Simulation summary

amorphous SiO2 bearing 4.1 OH groups per square nanometer, C atom (in C4H12NSi; bonded to 3 H and C; one of 3 alike) of the adsorbed product of the step O-H* + SiH2(NHtBu)2 → O-SiH2(NHtBu)* + tBuNH2, adsorbate coverage of 0.69 per nm² by PBEsol ΔSCF on r2SCAN+rVV10 geometries (remark: not checked against measurements; one small patch, and a learned potential made the glass; the surface is metastable, as it has a lower form; the product may have lower forms) → core-level C 1s binding-energy shift (relative to C bonded to 3 H and C in gaseous SiH2(NHtBu)2) -0.22 eV